Simulation summary

Compound; Symmetry; Functional; Remark; Incompressibility [GPa]
AlGaIn2O6; R3; DFT (PBEsol); -; 179
Ga5SbP3As; P1; PET-OMat-S+D3(BJ) (machine-learned potential); -; 70
Ga3O6Sc; R3; SevenNet-l3i5 (machine-learned potential); -; 183
IrO8Ru3; P2/m; MACE-MPA-0 (machine-learned potential); -; 238
AlAsGaSb; Pm; PET-OMat-S+D3(BJ) (machine-learned potential); -; 58
Mo3S4Se2; P1; GFN1-xTB (tight binding); doubtful: it relaxed to a cell whose proportions differ from the given one's by over 8%; 51
Hg4SeTe3; P-43m; DFT (PBEsol); -; 44
As2BiMg6Sb; Fmm2; DFT (PBE); -; 38